First-principles data

HNMe2 adsorbed on amorphous SiO2 with 4.1 Si-CH3 per nm² (coverage 0.69 per nm², intact) was studied in HSE06-D3//r2SCAN+rVV10 (remark: not checked against measurements; one small patch, and a learned potential made the glass), where its E<sub>ad</sub> (negative values indicate attraction to the surface) equals -0.55 eV. Within PBEsol, polar orthorhombic (Pca21) HfO2 ((001) film at -3% biaxial strain, single domain, axis 1 the long one and 3 along the polarization as counted from fluorite) (remark: not checked against measurements) is found to have a C<sub>11</sub> of 491 GPa, a C<sub>22</sub> of 408 GPa, a C<sub>33</sub> of 438 GPa, a C<sub>23</sub> of 165 GPa, a C<sub>13</sub> of 157 GPa and a C<sub>12</sub> of 225 GPa. the aqueous reaction in which HO<sub>2</sub>⁻ oxidizes the silicon–silicon bond of SiF<sub>2</sub>-Si on an edge of the hydrogen-capped ten-silicon cage representing the silicon (100) face (reactants plus 3 explicit H2O, etchant conc. 1 M, multistep oxidative route) was studied in B3LYP-D4/C-PCM (remark: this method missed its lab check; rough, as its top isn't a saddle), where its Gibbs energy change at 25 °C on going from the structure at the foot of the ωB97M-V barrier to the one at its top equals 34.0 kJ mol⁻¹. An In atom (bonded to 6 O; 3.98 Å from the defect) at interstitial H (charge -1; as H on metal; nearest metals Zn at 1.6 Å, Zn at 1.7 Å, Zn at 2.9 Å, Zn at 3.1 Å and In at 3.3 Å) in InGaZnO<sub>4</sub> (amorphous, low density, 5.53 g/cm³) was studied in HSE06 on r2SCAN geometries (remark: such values missed their lab check, which had only other elements; a learned potential made the glass; usually not the lowest form at this charge), where its C_Q(¹¹⁵In) equals -307 MHz.